Simulation summary

Ca$_4$SnN$_4$ (calcium tin nitride) (space group P-1) by GGA-PBEsol => Debye temperature Θ$_D$ from the average sound velocity 432.7 K